DFT results

| formula | system | theory | remark | total energy relative to the ferroelectric orthorhombic (Pca2_1) film [meV per formula unit] |
|---|---|---|---|---|
| monoclinic HfO₂, space group P21/c, with Ce substituted on 6.25% of the cation sublattice | in-plane cell vectors of the polar phase's (111) plane scaled by -1% biaxial strain, own orientation of lowest energy, one special quasi-random Hf₃₀Ce₂O₆₄ cell | r2SCAN | not checked against measurements; the monoclinic phase is strongly distorted | 14.2 |
| monoclinic (P21/c) Hf0.5Zr0.5O2 with Ti on 6.25% of the cation sites | clamped to the polar phase's (111) plane at 0% biaxial strain, in its own lowest orientation, one quasi-random Hf15Zr15Ti2O64 cell | PBEsol | not checked against measurements; the monoclinic phase is strongly distorted | 21.7 |
| monoclinic (P21/c) HfO2 with Al on 6.25% of the cation sites and compensating vacancies on 1.56% of the O sites | clamped to the polar phase's (001) plane at 0% biaxial strain, in its own lowest orientation, one quasi-random Hf30Al2O63 cell | r2SCAN | not checked against measurements | -43.8 |
| polar orthorhombic (Pca21) Hf0.5Zr0.5O2 with Al on 6.25% of the cation sites and compensating vacancies on 1.56% of the O sites | clamped to the polar phase's (001) plane at +2% biaxial strain, in its own lowest orientation, one quasi-random Hf15Zr15Al2O63 cell | r2SCAN+rVV10 | not checked against measurements | -12.9 |
| monoclinic (P21/c) HfO2 with Ti on 6.25% of the cation sites | clamped to the polar phase's (001) plane at -2% biaxial strain, in its own lowest orientation, one quasi-random Hf30Ti2O64 cell | HSE06 on r2SCAN+rVV10 geometries | not checked against measurements | -62.3 |
| Mg-doped m-ZrO₂ (P21/c), 3.12 cat% Mg, with 1.56% compensating O vacancies | in-plane cell vectors of the polar phase's (111) plane scaled by +1% biaxial strain, own orientation of lowest energy, one special quasi-random Zr₃₁MgO₆₃ cell | HSE06 on r2SCAN+rVV10 geometries | not checked against measurements; the monoclinic phase is strongly distorted | 25.6 |
| HfO₂ in the tetragonal P42/nmc structure with Ba replacing 3.12% of the cations, charge-balanced by vacancies on 1.56% of the O sites | in-plane cell vectors of the polar phase's (001) plane scaled by -2% biaxial strain, own orientation of lowest energy, one special quasi-random Hf₃₁BaO₆₃ cell | r2SCAN+rVV10 | this method missed its lab check; the tetragonal cell is distorted, and is tetragonal only on average | 59.8 |
| Ge-doped tetragonal ZrO₂ (P42/nmc) with 6.25% of the cation sites substituted | in-plane cell vectors of the polar phase's (111) plane scaled by -2% biaxial strain, own orientation of lowest energy, one special quasi-random Zr₃₀Ge₂O₆₄ cell | PBEsol | the same calculation in r2SCAN+rVV10 missed its lab check | -40.5 |
| monoclinic HfO₂, space group P21/c, with Si substituted on 6.25% of the cation sublattice | in-plane cell vectors of the polar phase's (001) plane scaled by -2% biaxial strain, own orientation of lowest energy, one special quasi-random Hf₃₀Si₂O₆₄ cell | r2SCAN+rVV10 | not checked against measurements | -32.6 |
| polar orthorhombic Hf₀.₅Zr₀.₅O₂ (space group 29) with cation-site Sc at 6.25% and compensating O vacancies on 1.56% of the O sublattice | in-plane cell vectors of the polar phase's (001) plane scaled by 0% biaxial strain, own orientation of lowest energy, one special quasi-random Hf₁₅Zr₁₅Sc₂O₆₃ cell | PBEsol | not checked against measurements | 0.0 |
| Gd-doped antipolar orthorhombic Pbca Hf₀.₅Zr₀.₅O₂ with 6.25% Gd on the cation sites and 1.56% charge-compensating O vacancies on the O sites | in-plane cell vectors of the polar phase's (111) plane scaled by -3% biaxial strain, own orientation of lowest energy, one special quasi-random Hf₁₅Zr₁₅Gd₂O₆₃ cell | HSE06 on r2SCAN+rVV10 geometries | not checked against measurements | -3.1 |
| HfO₂ in the tetragonal P42/nmc structure with Mg replacing 3.12% of the cations, charge-balanced by vacancies on 1.56% of the O sites | in-plane cell vectors of the polar phase's (111) plane scaled by -2% biaxial strain, own orientation of lowest energy, one special quasi-random Hf₃₁MgO₆₃ cell | HSE06 on r2SCAN+rVV10 geometries | the same calculation in r2SCAN+rVV10 missed its lab check; the tetragonal cell is distorted, and is tetragonal only on average | 26.9 |
| ZrO₂:Si (Pca2₁, Si on 6.25% of cation sites) | in-plane cell vectors of the polar phase's (001) plane scaled by -3% biaxial strain, own orientation of lowest energy, one special quasi-random Zr₃₀Si₂O₆₄ cell | LDA | not checked against measurements | -34.6 |
| polar orthorhombic ZrO₂ (space group 29) with cation-site Ba at 3.12% and compensating O vacancies on 1.56% of the O sublattice | in-plane cell vectors of the polar phase's (001) plane scaled by 0% biaxial strain, own orientation of lowest energy, one special quasi-random Zr₃₁BaO₆₃ cell | LDA | not checked against measurements | 0.0 |
| non-polar orthorhombic (Pbcn) Hf0.5Zr0.5O2 with Ce on 6.25% of the cation sites | clamped to the polar phase's (001) plane at 0% biaxial strain, in its own lowest orientation, one quasi-random Hf15Zr15Ce2O64 cell | PBEsol | not checked against measurements | 96.6 |
| La-doped antipolar orthorhombic Pbca Hf₀.₅Zr₀.₅O₂ with 6.25% La on the cation sites and 1.56% charge-compensating O vacancies on the O sites | in-plane cell vectors of the polar phase's (111) plane scaled by +3% biaxial strain, own orientation of lowest energy, one special quasi-random Hf₁₅Zr₁₅La₂O₆₃ cell | r2SCAN | not checked against measurements | -2.5 |
| Hf₀.₅Zr₀.₅O₂ + 6.25 at.% Ge (cation basis), orthorhombic Pbca, antipolar | in-plane cell vectors of the polar phase's (111) plane scaled by -1% biaxial strain, own orientation of lowest energy, one special quasi-random Hf₁₅Zr₁₅Ge₂O₆₄ cell | PBEsol | not checked against measurements | 0.2 |
| Y-doped antipolar orthorhombic Pbca ZrO₂ with 6.25% Y on the cation sites and 1.56% charge-compensating O vacancies on the O sites | in-plane cell vectors of the polar phase's (001) plane scaled by -2% biaxial strain, own orientation of lowest energy, one special quasi-random Zr₃₀Y₂O₆₃ cell | PBEsol | not checked against measurements | -35.8 |
| monoclinic (P21/c) ZrO2 with Ca on 3.12% of the cation sites and compensating vacancies on 1.56% of the O sites | clamped to the polar phase's (001) plane at -1% biaxial strain, in its own lowest orientation, one quasi-random Zr31CaO63 cell | r2SCAN | not checked against measurements | -34.4 |
| Sr-doped antipolar orthorhombic Pbca HfO₂ with 3.12% Sr on the cation sites and 1.56% charge-compensating O vacancies on the O sites | in-plane cell vectors of the polar phase's (111) plane scaled by +1% biaxial strain, own orientation of lowest energy, one special quasi-random Hf₃₁SrO₆₃ cell | PBEsol | not checked against measurements | -11.6 |
| Ca-doped m-Hf₀.₅Zr₀.₅O₂ (P21/c), 3.12 cat% Ca, with 1.56% compensating O vacancies | in-plane cell vectors of the polar phase's (001) plane scaled by 0% biaxial strain, own orientation of lowest energy, one special quasi-random Zr₁₆Hf₁₅CaO₆₃ cell | r2SCAN | not checked against measurements | -40.3 |
| monoclinic Hf₀.₅Zr₀.₅O₂, space group P21/c, with Si substituted on 6.25% of the cation sublattice | in-plane cell vectors of the polar phase's (001) plane scaled by -3% biaxial strain, own orientation of lowest energy, one special quasi-random Hf₁₅Zr₁₅Si₂O₆₄ cell | r2SCAN+rVV10 | not checked against measurements; the monoclinic phase is strongly distorted | -29.0 |
| Hf₀.₅Zr₀.₅O₂ in the tetragonal P42/nmc structure with Y replacing 6.25% of the cations, charge-balanced by vacancies on 1.56% of the O sites | in-plane cell vectors of the polar phase's (111) plane scaled by -3% biaxial strain, own orientation of lowest energy, one special quasi-random Hf₁₅Zr₁₅Y₂O₆₃ cell | LDA | the same calculation in r2SCAN+rVV10 missed its lab check; the tetragonal cell is distorted, and is tetragonal only on average | -45.2 |
| P21/c-HfO₂ | lattice-matched to the polar phase's (111) plane under -2% biaxial strain, in its own preferred orientation by energy | r2SCAN+rVV10 | not checked against measurements; the monoclinic phase is strongly distorted | 13.9 |